Simulation summary

Within optB86b-vdW, a parallel bilayer of H-WTe2 on SnS2 in AbC AbA stacking (site order bottom to top, uppercase = anion, coherently strained layers) (remark: not checked against measurements; rough, as the gap is nearly or fully closed) is found to have a calculated band gap of 0.02 eV.

Within HISS, F on O's site next to a vacancy of O in α-Al2O3 (space group R-3c) (net spin 0 μB at charge +3 and 1 μB at charge +2, in a metastable form at charge +2) (remark: the pair isn't bound at some charges; this method missed its lab check) is found to have a transition level above valence band (+3/+2) of 4.44 eV and a transition level below conduction band (+3/+2) of 5.01 eV.

the gas-phase ligand exchange TaBr5 + SiH(CH3)3 → TaHBr4 + SiBr(CH3)3 was studied in r2SCAN-D4//ωB97X-D3(BJ) (remark: not checked against measurements), where its reaction enthalpy at 298 K equals 6.9 kJ/mol.

Within HSE06 ΔSCF on r2SCAN+rVV10 geometries, a C atom (bonded to H, 2 C and Ru; one of 5 alike) of intact adsorbed Ru(EtCp)2 on bare Si0.5Ge0.5(100) slab with surface dimers buckled in a p(2 × 2) pattern (surface concentration Γ = 0.82 nm⁻²) (remark: its lab check passed, but had no case like this; one random arrangement of the alloy; partly dissociated, with a bond stretched by over 18%) is found to have a core-level C 1s binding energy (from the vacuum level of the adsorbate-free surface, calibrated to one measured line) of 289.96 eV.

the reaction SeCl(NiPr2)(g) + e⁻ → SeCl(g) + NiPr2⁻(g) was studied in r2SCAN-D4//ωB97X-D3(BJ) (remark: not checked against measurements), where its thermochemical threshold energy at 0 K equals 1.52 eV.

Within r²SCAN, dissolved Be in hexagonal ZrB2 (space group P6/mmm) (chemical potentials bounded by the elemental phases or spontaneous vacancy formation, competing compounds not considered) (remark: not checked against measurements; may not be converged with the cell's size; this route is in doubt) is found to have an equilibrium activation energy of diffusion as an interstitial, from its most stable site (Zr-rich) of 8.05 eV and an equilibrium activation energy of diffusion as an interstitial, from its most stable site (B-rich) of 6.45 eV.

Hf(NMe2)4 adsorbed on bare 4H-SiC(11-20) (coverage 0.93 × 10¹⁴ cm⁻², molecular state) was studied in r2SCAN+rVV10 (remark: this method missed its lab check; partly dissociated, with a bond stretched by over 18%), where its adsorption energy (negative if bound) equals -5.58 eV.

Interstitial Pt (Pt_i) in zinc-blende AlP was studied in r2SCAN with HSE06 band edges (remark: a lower state may be missing; spin-orbit coupling matters here, and is left out; less sure for a partly filled d or f shell), where its transition level above valence band (+1/0) equals 0.63 eV and its transition level below conduction band (+1/0) equals 1.65 eV.